First-principles data

Formula & Symmetry & System & Functional & Remark & Result & observed \\
\hline
RbTlAu2I4 & I222 & (001) surface, 13.0 Å film & optB88-vdW & - & conduction band minimum below the vacuum level 3.03 eV & - \\
tetragonal La2Co3PtAs4 & P-4m2 & - & DFT-r2SCAN & - & average DOS within approximately ±0.4 eV of the Fermi level 0.460 states/eV per atom; spin polarization near the Fermi level -7.27 %; maximum site-projected spin moment 1.474 μ_B & - \\
monoclinic V2Pt2SSe7 & Pm & neutral Se vacancy (site 1 of 7), supercell of 24 atoms & HSE12 & - & net spin magnetic moment per cell 3.996 μ_B; maximum site-projected spin moment 1.598 μ_B & - \\
tetragonal Ti6CuZn & P4/mmm & Ag substitutional on Cu, 1 out of 4 & r2SCAN+SOC & - & average DOS within approximately ±0.4 eV of the Fermi level 1.255 states/eV per atom & - \\
Li2In2SiS6 & Cc & neutral In-on-Li antisite (site 2 of 2), 44-atom cell & DFT-r2SCAN & doubtful & calculated max. energy gap near EF 1.338 eV & undoped Li2In2SiS6 (Cc): band gap 3.61 eV \\
orthorhombic B5N3PAs & Imm2 & - & CAM-B3LYP & - & calculated max. energy gap near EF 4.371 eV; calculated energy of the lowest unoccupied state relative to the highest occupied state 4.371 eV & - \\
Rh8Pt & - & thin film exposing the (110) face, around 11 Å thick, {100} surface in the parent cubic setting, substitutional Co on the outermost Rh sites & DFT-PBEsol & - & net magnetic moment μ 0.77 μB/atom & - \\
tetragonal RbHI2 & I4/mcm & - & vdW-DF-cx & - & modulus of rigidity (Hill average) 5.03 GPa; aggregate Young's modulus Y (VRH) 13.01 GPa; C11 21.08 GPa; C12 10.49 GPa; C13 6.21 GPa; C33 12.13 GPa & - \\